LAK on r²SCAN geometries predicts that an O atom (bonded to 1 In and 3 Zn; 3.40 Å from the defect) at an O vacancy holding one H (charge +1; as H on metal; the missing O was bonded to 1 In, 1 Ga and 2 Zn; nearest metals Ga at 1.9 Å, Zn at 2.0 Å, Zn at 2.4 Å, In at 2.8 Å and Zn at 3.6 Å) in amorphous In-Ga-Zn oxide (In:Ga:Zn = 1:3:6) (remark: such values missed their lab check; a learned potential made the glass) has a ¹⁷O NMR quadrupolar coupling parameter C_Q of 3.48 MHz.

DFT (PBEsol) gives wz-GaN:Mg,W with 25% Mg and 8.33% W as percentages of all cation sites (zero stress, one Ga32Mg12W4N48 special quasirandom structure (SQS)) (remark: not checked against measurements) a piezoelectrically stiffened longitudinal sound velocity along the c axis of 6.84 km/s.

a collision-limit estimate on PBE0-D3(BJ) predicts that the gas-phase reaction MoF2Cl3 → MoF2Cl2 + Cl (remark: not checked against measurements) has a maximum possible log10 k∞ at 200 °C, k∞ in s⁻¹ of -7.3, a maximum possible log10 k∞ at 300 °C, k∞ in s⁻¹ of -3.1 and a maximum possible log10 k∞ at 400 °C, k∞ in s⁻¹ of 0.0.

r²SCAN with semicore states gives an O atom (bonded to 1 In, 1 Ga and 1 Zn at 1.80 to 2.08 Å) in amorphous In-Ga-Zn oxide (In:Ga:Zn = 4:2:3) (defect-free, quenched sample 2) (remark: such values missed their lab check; a learned potential made the glass) a ¹⁷O NMR quadrupolar coupling parameter C_Q of 4.24 MHz.

one-shot HSE06 on r²SCAN+rVV10 orbitals and geometries predicts that a free-standing (001) film of 6 cation layers cut from tetragonal (P42/nmc) Hf0.5Zr0.5O2 (indexed on a 3.6 × 3.6 × 5.2 Å cell, Hf and Zr in alternate planes, with 2 HCl taken up on each face per 26 Å² cell) (remark: not checked against measurements; sensitive to the arrangement of H) has a Δ(E_vac − E_VBM) relative to the bare film (bulk VBM, mean of the two faces) of 1.00 eV.

r²SCAN+rVV10 predicts that the reaction Cl* + H* → HCl(g) (recombinative desorption; both atoms leave one Si atom) with both atoms from the first of two neighbouring top atoms that aren't dimerised (SiH-Cl and SiH-H) on otherwise H-covered 2×1 Si(001) under an in-plane strain of +1.5% (cell cross-section 2.44 nm² parallel to the surface) (remark: not checked against measurements) has a ΔE_rxn (separated products) of 2.53 eV, a surface reaction energy excluding product desorption of 2.23 eV and a ΔE_des of the gaseous product of 0.30 eV.

HSE06 on r²SCAN geometries gives an O atom (bonded to 1 In, 1 Ga and 2 Zn at 1.87 to 2.31 Å) in a-In–Ga–Zn–O with cation ratio In:Ga:Zn = 3:1:1 (quenched structure 3, no defects) (remark: such values missed their lab check; a learned potential made the glass) a ¹⁷O NMR quadrupolar coupling parameter C_Q of 3.70 MHz.

DFT (r2SCAN) gives a N substitutional in diamond-cubic germanium (Td-symmetric defect with net charge +1, using measured cell parameters) a ⟨d(N–Ge)⟩ (defect N, 4 neighbors, 64-site cell, 1 k-point) of 2.140 Å and a net μ_spin of 0 Bohr magnetons.

DFT (r2SCAN) predicts that a self-supporting film (orientation (100), thickness 0.64 nm) of titanium nitride (TiN) [Fm-3m] (3 layers of atoms, upper face decorated with ordered chlorine adatoms at an areal density of 5.6 nm⁻²) has an optimized spacing between layers 1 and 2, counted from the top surface of 2.117 Å and an optimized spacing between layers 2 and 3, counted from the top surface of 2.100 Å.

DFT (r2SCAN) predicts that an O atom (bonded to 1 In, 1 Ga and 1 Zn; 2.98 Å from the defect) at an O vacancy holding one H (charge +1; as H on metal; the missing O was bonded to 1 In and 3 Zn; nearest metals Zn at 1.9 Å, In at 1.9 Å, Zn at 2.0 Å, Zn at 3.1 Å and Zn at 3.2 Å) in reduced-density amorphous InGaZnO4 (ρ = 4.75 g cm⁻³) (remark: such values missed their lab check; a learned potential made the glass) has a ¹⁷O NMR quadrupolar coupling parameter C_Q of 4.56 MHz and an EFG tensor asymmetry of 0.68.

harmonic transition-state theory on rev-vdW-DF2 gives Mo(H2O)(NH)_ads → Mo(NH)_ads + H2O_ads on Mo2N(001) (β phase, Mo/N surface termination) (remark: this method missed its lab check on barriers) a 200 °C forward rate constant, log10(k/s⁻¹) of 6.8, a 300 °C forward rate constant, log10(k/s⁻¹) of 7.8 and a 400 °C forward rate constant, log10(k/s⁻¹) of 8.5.

optB88-vdW//rev-vdW-DF2 predicts that the cyclo-CH(SiH3)CHCHCHCH adsorption structure on NiSi(111) with Ni/Si surface termination (remark: the same calculation in rev-vdW-DF2 missed its lab check) has an adsorption energy, with more negative values meaning stronger binding of -1.74 eV and a formation energy relative to SiH4(g), CH4(g) and H2(g) of 4.22 eV.

rev-vdW-DF2 predicts that a substitutional Cu atom in the top layer of Ir(111) (remark: this method missed its lab check on pure metals) has an E_sub (Cu replacing Ir, solid Cu and Ir as references) of 0.05 eV and a segregation energy E_seg with respect to the same type of site at a depth of 4.4 Å (negative if this site is favoured) of -0.60 eV.

rev-vdW-DF2 predicts that HMe-amd adsorbed on Al-terminated RuAl(100) (HMe-amd: N,N'-dimethylacetamidine) has a d(N_ads–Al_surf), shortest of 2.02 Å, a d(C_ads–Al_surf), shortest of 2.16 Å, a maximum C–N bond distance in the adsorbate of 1.53 Å and an intra-adsorbate C–C bond length of 1.52 Å.

r²SCAN+rVV10 predicts that the band of the O-H stretch of hydrogen-bonded OH2 bonded to Al (the 4th highest in wavenumber of 6 such; one mode per cell) on AlN(0001), with OH on three in four of the top Al atoms and H2O on the rest (1.0 nm² cell) (remark: not checked against measurements; the slab has an unscreened polarization field; noisy force constants) has an I_IR per cell (E ⊥ surface) of 3.0 km/mol.

r²SCAN+rVV10 predicts that wurtzite GaN with Mg on 33.3% of the cation sites and Ta on 16.7% of the cation sites (stress-free, one quasi-random Ga24Mg16Ta8N48 cell) (remark: not checked against measurements) has a unit-cell dimension a of 3.300 Å and a unit-cell dimension along the c axis of 5.190 Å.